Rh-on-Rh(100) thermal ALD with bis(ethylene)(cyclopentadienyl)rhodium dosed before H$_{2}$ in each cycle, doses: 10 Pa for 2 s then 100 Pa for 10 s, with 5 s purges
functional: a mean-field microkinetic model on rev-vdW-DF2 (worse than guessing on published processes)
remark: this model missed its lab check; the precursor already loosens a ligand as it lands; the model has no sink for the precursor's carbon, so any that stays limits growth; rests on which adsorbates are assumed to crowd each other; the precursor may go on decomposing, so the real window may end far lower; the film may be impure; the window has gaps
lower limit of the ALD temperature window (scanned from 50 to 400 °C): 225 °C

thermal-mode ALD Ru on Ru(10-11) (precursor: Ru(Me-amd)2(CO)$_{2}$, co-reactant: NH$_{3}$), doses: 10 Pa for 2 s then 100 Pa for 10 s, with 5 s purges, Me-amd: N,N'-dimethylacetamidinate
functional: a mean-field microkinetic model on optB88-vdW//rev-vdW-DF2 (worse than guessing on published processes)
remark: this model missed its lab check; the precursor already loosens a ligand as it lands; the model has no sink for the precursor's carbon, so any that stays limits growth
lower limit of the ALD temperature window (scanned from 50 to 400 °C): 375 °C